We ran MACE-MPA-0 (machine-learned potential) on TiHfN2 (space group Pmmn) and found that its shear modulus (Hill average) is 163.5 GPa, its Young's modulus (Hill average) is 409.1 GPa, its Poisson's ratio (Hill average) is 0.251, its longitudinal speed of sound in a polycrystal is 7.028 km/s, its transverse speed of sound in a polycrystal is 4.051 km/s and its elastic Debye temperature is 609.6 K.